First-principles data

| crystal | space group | system | method | result |
|---|---|---|---|---|
| YRhTe | No. 216 | - | r²SCAN | wavenumber of the most intense infrared band 184 cm⁻¹; absolute infrared intensity of the most intense band 347 km/mol; combined IR intensity of all vibrational modes 462 km/mol; highest polar longitudinal optical phonon frequency 200 cm⁻¹ |
| cubic antiperovskite Ca<sub>3</sub>BiN | - | temp. 300 K | r²SCAN | frequency ω at which the normalized cumulative κ<sub>L</sub> reaches 50% 67 cm⁻¹; frequency ω at which the normalized cumulative κ<sub>L</sub> reaches 90% 257 cm⁻¹ |
| α-Sr<sub>2</sub>GeN<sub>2</sub> | - | - | r²SCAN | average phonon wavenumber 251 cm⁻¹; Debye temperature from the mean lattice vibrational frequency 482 K; largest frequency gap in the phonon band structure 129 cm⁻¹; ZPE 46.7 meV atom⁻¹; gravimetric heat capacity at constant volume (298 K) 0.389 kJ/(kg K) |
| PbTaF<sub>7</sub> | No. 11 | - | r²SCAN | mean atomic volume 14 Å³ per atom |